First-principles data

film of cubic Mg2Sn (111) on cubic InP (100), coincidence cell 4 by r2SCAN+rVV10 -> work of separation W_sep 1.19 J/m², shortest distance across the interface 2.51 angstrom, interface dipole -0.755 eV
film of cuprite Cu2O (111) on hexagonal AlN (10-10) by r2SCAN+rVV10 -> work of separation W_sep 2.61 J/m², shortest distance across the interface 1.79 angstrom, interface dipole 0.273 eV
film of 1T-PtTe2 (0001) on trigonal BaZnO2 (10-10) by r2SCAN+rVV10 (remark: this method failed a lab check: work of separation) -> work of separation W_sep 0.517 J/m²
R-3m RbHoO2(0001) on Pn-3m Cu2O(111) by r2SCAN+rVV10 -> work of separation W_sep 0.376 J/m², shortest distance across the interface 3.01 angstrom, interface dipole -2.69 eV